DFT results

When CuHg3Co4S8 in R-3m is calculated with DFT-PBEsol (remark: doubtful: the cell and its end members may not have kept one structure), the alloy formation enthalpy from the R-3m parent compounds HgCoS2 and CuCoS2 is 20.84 meV per atom.